DFT results

Task: estimate the HSE06+D3 result for an atomically thin sheet of TeSe2 (space group R-3m, No. 166) (2 ML) (remark: doubtful: the reference from which the result counts may be unsound).
Answer: electron affinity (EA) 5.07 eV

Q: What does DFT-r2SCAN give for Ru4Co5Ir3 (space group C2, No. 5)?
A: The volume is 12.3 Å³ per atom.

Task: estimate the SOGGA result for Cd substituting for Al (8-fold site) in HfNi4Al3 (space group R-3m) (1 in 12).
Answer: electronic density of states near the Fermi level (within about 0.4 eV) 0.501 states/eV per atom

Task: estimate the DFT-r2SCAN result for Ca3Cu2Ni2As4 (space group P-3m1, No. 164).
Answer: length of lattice vector a 4.035 angstrom and c-axis length 14.81 angstrom

Task: estimate the DFT-HSE06 result for HfTi2CrC4 (space group C2/m, No. 12).
Answer: electronic density of states near the Fermi level (within about 0.2 eV) 0.192 states/eV per atom, spin polarisation in the vicinity of the Fermi level 52.32 % and maximum local spin moment 2.291 μB

Q: What does DFT-r2SCAN give for a (1 0 0) slab of ordered In0.6Ga0.4As0.4Sb0.6 (space group I-4m2, No. 119) (8.7 Å thin film)?
A: The electron affinity (EA) is 4.11 eV.

Q: What does N12 give for a slab model of the (100) surface of Ag4Al3 (around 11 Å thick, {211} surface in the parent cubic setting)?
A: The WF is 4.22 eV.

Q: What does DFT (LDA) give for an Al substitutional on Sn (site 1 of 3) in ordered Sn0.3Ge0.6Si0.1 (space group Cm, No. 8) (substituted fraction x = 1/9) (remark: doubtful: it includes the strain energy of another functional's geometry)?
A: The substitutional energy is 0.10 eV.

Task: estimate the DFT-HSE06 result for a (11-20) slab of BeZn2Se2Te (space group P3m1, No. 156) (4.0 Å thin film).
Answer: calculated VBM–CBM gap 3.62 eV

Q: What does DFT-r2SCAN give for a (0 0 1) slab of Ag3Al (space group C2/c, No. 15) (11.7 Å thin film)?
A: The electronic density of states near the Fermi level (within about 0.2 eV) is 0.287 states/eV per atom.

Task: estimate the DFT (LDA) result for TaTcIrAl (space group F-43m, No. 216) (remark: doubtful: it includes the strain energy of another functional's geometry).
Answer: E_form -0.68 eV per atom

Task: estimate the AM05 result for a (1 0 0) slab of LaRhAsO (space group P4/nmm, No. 129) (8.2 Å thin film) (remark: doubtful: it includes the strain energy of another functional's geometry).
Answer: γ_surf 1.10 J/m^2

Task: estimate the PET-OMAD-S (machine-learned potential) result for Ba4In2Te5Se3 (space group P1).
Answer: G_VRH 12.11 GPa, Hill Young's modulus E_H 31.63 GPa, highest Γ-point phonon frequency of the simulation cell 214.8 cm^-1, Poisson's ratio ν_H in the Hill approximation 0.306, polycrystalline longitudinal sound velocity 2.750 km s⁻¹ and aggregate shear-wave velocity V_S 1.455 km s⁻¹

Q: What does PBEsol+DMFT give for a P substitutional on N (next to 3 Mg and 3 Ta) in Mg4Ta3MnN8 (space group R-3m, No. 166) (substituted fraction x = 1/16)?
A: The largest long-lived d-shell local moment in the paramagnetic state is 4.643 μB and the maximum instantaneous local moment of a d shell is 4.682 μB.

Task: estimate the r2SCAN+SOC result for TiTa2 (space group I4/mmm, No. 139).
Answer: electronic density of states near the Fermi level (within about 0.2 eV) 1.761 states/eV per atom and average band velocity magnitude at E_F 3.208 10⁵ m/s

Q: What does DFT-PBEsol give for the (100) surface of Cu2NiO3 (space group Pmmn) (3.9 Å film) (remark: not the ground state; doubtful)?
A: The WF is 5.34 eV.

Q: What does revTPSS give for a Ru substitutional on vanadium in magnesium orthovanadate (space group Cmce, No. 64) (substituted fraction x = 1/4)?
A: The net spin magnetic moment per cell is 1 μB and the maximum local spin moment is 0.591 μB.

Task: estimate the DFT-r2SCAN result for a (1 0 0) slab of ZrNi2Al5 (space group I4/mmm, No. 139) (8.0 Å thin film).
Answer: γ_surf 1.91 J/m^2

Task: estimate the WC result for ZrNiBi (space group F-43m, No. 216).
Answer: electronic density of states near the Fermi level (within about 0.4 eV) 0.682 states/eV per atom

Q: What does vdW-DF-C09 give for a Pb substitutional on Mg (6-fold site) in SrMg5 (space group P6/mmm, No. 191) (x_Pb = 3.33%)?
A: The electronic density of states near the Fermi level (within about 0.4 eV) is 0.539 states/eV per atom.

Task: estimate the DFT-HSE06 result for InGa5P4As2 (space group Pm).
Answer: calculated largest spacing between adjacent energy levels near the Fermi level 1.700 eV and calculated E_LUMO − E_HOMO 1.700 eV

Task: estimate the DFT-r2SCAN result for neutral antisite C on the Si sublattice (next to 1 C) in GeSi4C (space group Imm2, No. 44) (30 atoms per supercell, pure elements as reference).
Answer: defect formation enthalpy ΔH_f 1.55 eV

Task: estimate the DFT-PBEsol result for the (010) surface of Cr4Fe (space group C2/m) (8.0 Å film).
Answer: avg. NN distance r_NN 2.346 angstrom, extent of the slab's atomic coordinates along the surface normal 5.918 angstrom and smallest interatomic separation 2.322 angstrom

Q: What does DFT-PBEsol give for a neutral Ba vacancy in BaSn2Ge2 (space group I4/mmm) (25-atom cell)?
A: The electronic density of states near the Fermi level (within about 0.4 eV) is 0.423 states/eV per atom.

Q: What does DFT-PBEsol give for a vanadium substitutional on Hf (site 2 of 3) in ordered Hf0.75Zr0.25S1.25Se0.75 (space group P3m1, No. 156) (substituted fraction x = 1/9) (remark: doubtful: the moment doesn't fit the electron count, so bands are partly filled on this k-mesh)?
A: The net spin magnetic moment per cell is 1.226 μB and the maximum local spin moment is 1.525 μB.

Q: What does r2SCAN+rVV10 give for Os substituting for Ru in V2Ru (space group I4/mmm) (1 in 9)?
A: The electronic density of states near the Fermi level (within about 0.4 eV) is 0.733 states/eV per atom.

Task: estimate the rVV10 result for neutral antisite U on the Pd sublattice in UPdSb2 (space group P4/nmm, No. 129) (32-atom simulation cell).
Answer: spin polarisation in the vicinity of the Fermi level 0.58 %, net spin magnetic moment per cell 4.311 μB and maximum local spin moment 2.243 μB

Task: estimate the vdW-DF-C09 result for a (1 0 0) slab of Ir3Cu4Al3 (space group P2/m, No. 10) (5.6 Å thin film) (remark: doubtful: it includes the strain energy of another functional's geometry).
Answer: γ_surf 2.37 J/m^2

Q: What does r2SCAN+D3(BJ) give for an atomically thin sheet of ZrPt2S2Se4 (space group Cm, No. 8) (number of layers: 1) (remark: doubtful)?
A: The IP is 5.91 eV.

Task: estimate the BEEF-vdW result for a Fe substitutional on Al (11-fold site) in Cu2Al3 (space group P-3m1, No. 164) (substituted fraction x = 1/18) (remark: doubtful).
Answer: substitutional energy 0.14 eV

Task: estimate the AM05 result for a neutral He interstitial defect in LaGe3 (space group R-3m, No. 166) (Ge-rich environment, 48 atoms per supercell) (remark: doubtful: it includes the strain energy of another functional's geometry).
Answer: defect formation enthalpy ΔH_f 2.27 eV

Q: What does DFT-HSE06 give for Ni substituting for Si in Sc5Si3 (space group P63/mcm) (1 in 12) (remark: doubtful: it includes the strain energy of another functional's geometry)?
A: The substitutional energy is 1.76 eV.